Simulation summary

Compound; Symmetry; Functional; a-axis length [Å]; Lattice parameter c [Å]; experiment
tetragonal CeB4; P4/mbm, no. 127; GGA-PBE; 7.176; 4.075; a = 7.202, c = 4.093 Å (tetragonal)